Simulation summary

Y4As3S (I4/mmm, #139); r²SCAN; reflectance (450 nm): 32 %; reflectance (550 nm): 31 %; reflectance (633 nm): 28 %; reflectance (650 nm): 28 %